Pd9CrSb2 (P4/mmm) / r2SCAN / unsigned on-site spin magnetic moment (Cr, w/ SOC): 3.53 μB
Hf4MnPd15 (P4/mmm) / r2SCAN / unsigned on-site spin magnetic moment (Mn, w/ SOC): 4.29 μB / net spin moment μS from a spin-orbit calculation: 4.59 μB per formula unit
TlBiMnF6 (P-31c) / r²SCAN+U / unsigned on-site spin magnetic moment (Mn, w/ SOC): 4.27 μB / net spin moment μS from a spin-orbit calculation: 5.00 μB per formula unit
IrNiKF6 (Imma) / r²SCAN+U / unsigned on-site spin magnetic moment (Ni, w/ SOC): 1.73 μB
Cs2PaPu2Se6 (C2/m) / r²SCAN+rVV10 / unsigned on-site spin magnetic moment (Pa, w/ SOC): 0.85 μB / unsigned on-site spin magnetic moment (Pu, w/ SOC): 4.65 μB
K2ReCl6 (P4/mnc) / r²SCAN+rVV10 / unsigned on-site spin magnetic moment (Re, w/ SOC): 1.78 μB
AlRuNiHf (F-43m) / r2SCAN / unsigned on-site spin magnetic moment (Ni, w/ SOC): 0.38 μB / unsigned on-site spin magnetic moment (Ru, w/ SOC): 0.18 μB / net spin moment μS from a spin-orbit calculation: 0.56 μB per formula unit
FeTaTe4 (C2/m) / r²SCAN+rVV10 / unsigned on-site spin magnetic moment (Fe, w/ SOC): 1.84 μB
AmCaSr2O6 (P21/c) / r2SCAN / unsigned on-site spin magnetic moment (Am, w/ SOC): 2.95 μB / net spin moment μS from a spin-orbit calculation: 2.88 μB per formula unit
Na3Cd2HfO6 (C2/m) / r2SCAN / unsigned on-site spin magnetic moment (O, w/ SOC): 0.15 μB / net spin moment μS from a spin-orbit calculation: 1.00 μB per formula unit
Ti3VSb2(PO4)6 (R3) / r²SCAN+U / unsigned on-site spin magnetic moment (V, w/ SOC): 2.24 μB / net spin moment μS from a spin-orbit calculation: 1.00 μB per formula unit
PuAg6F12 (R-3) / r2SCAN / unsigned on-site spin magnetic moment (Ag, w/ SOC): 0.21 μB / unsigned on-site spin magnetic moment (Pu, w/ SOC): 3.29 μB / net spin moment μS from a spin-orbit calculation: 1.90 μB per formula unit
MnLiIO6 (P312) / r2SCAN / unsigned on-site spin magnetic moment (Mn, w/ SOC): 2.47 μB
SnPuCsI6 (P312) / r²SCAN+rVV10 / unsigned on-site spin magnetic moment (Pu, w/ SOC): 4.76 μB / net spin moment μS from a spin-orbit calculation: 4.87 μB per formula unit
VTi10Sb5 (I422) / r2SCAN / unsigned on-site spin magnetic moment (V, w/ SOC): 1.14 μB
OsEuSr2O6 (P21/c) / r2SCAN / unsigned on-site spin magnetic moment (Eu, w/ SOC): 6.00 μB / unsigned on-site spin magnetic moment (Os, w/ SOC): 1.25 μB
Ti3CrTe8 (R-3m) / r²SCAN+rVV10 / unsigned on-site spin magnetic moment (Cr, w/ SOC): 3.00 μB
Pd9V2Te (P4/mmm) / r2SCAN / unsigned on-site spin magnetic moment (V, w/ SOC): 1.67 μB
CrHgKCl6 (P-31c) / r²SCAN+U+rVV10 / unsigned on-site spin magnetic moment (Cr, w/ SOC): 2.74 μB
ScHfAl2 (P4/mmm) / r2SCAN / unsigned on-site spin magnetic moment (Sc, w/ SOC): 0.38 μB / unsigned on-site spin magnetic moment (Hf, w/ SOC): 0.41 μB
FeFrI3 (C2/c) / r²SCAN+U+rVV10 / unsigned on-site spin magnetic moment (Fe, w/ SOC): 3.63 μB
IrCo2 (Cmcm) / r2SCAN / unsigned on-site spin magnetic moment (Co, w/ SOC): 2.02 μB / unsigned on-site spin magnetic moment (Ir, w/ SOC): 0.72 μB / net spin moment μS from a spin-orbit calculation: 4.49 μB per formula unit
Ba2MnSbSe5 (Cmc21) / r²SCAN+rVV10 / unsigned on-site spin magnetic moment (Mn, w/ SOC): 3.89 μB / net spin moment μS from a spin-orbit calculation: 4.01 μB per formula unit
In2NiPbO6 (R3) / r²SCAN+U / unsigned on-site spin magnetic moment (Ni, w/ SOC): 1.70 μB
CrTlNa2Cl8 (P2/m) / r²SCAN+U+rVV10 / unsigned on-site spin magnetic moment (Cr, w/ SOC): 2.71 μB / net spin moment μS from a spin-orbit calculation: 3.00 μB per formula unit
IrSc6Ge2 (P-62m) / r2SCAN / unsigned on-site spin magnetic moment (Sc, w/ SOC): 0.17 μB / net spin moment μS from a spin-orbit calculation: 1.70 μB per formula unit
NpRhYO6 (P-31c) / r2SCAN / unsigned on-site spin magnetic moment (Np, w/ SOC): 0.97 μB / net spin moment μS from a spin-orbit calculation: 0.94 μB per formula unit
CuGdSrTe3 (Cmcm) / r²SCAN+rVV10 / unsigned on-site spin magnetic moment (Gd, w/ SOC): 6.99 μB
AuFe4Nb (F-43m) / r2SCAN / unsigned on-site spin magnetic moment (Nb, w/ SOC): 1.09 μB / unsigned on-site spin magnetic moment (Fe, w/ SOC): 2.61 μB / net spin moment μS from a spin-orbit calculation: 8.59 μB per formula unit
UPtIn (P-62m) / r2SCAN / unsigned on-site spin magnetic moment (U, w/ SOC): 2.20 μB
Ta3MnTe8 (R3m) / r²SCAN+rVV10 / unsigned on-site spin magnetic moment (Mn, w/ SOC): 3.38 μB / unsigned on-site spin magnetic moment (Ta, w/ SOC): 0.31 μB / net spin moment μS from a spin-orbit calculation: 1.57 μB per formula unit
Mn3SeI7 (P3m1) / r²SCAN+U+rVV10 / unsigned on-site spin magnetic moment (Mn, w/ SOC): 4.28 μB / unsigned on-site spin magnetic moment (Se, w/ SOC): 0.35 μB / net spin moment μS from a spin-orbit calculation: 12.29 μB per formula unit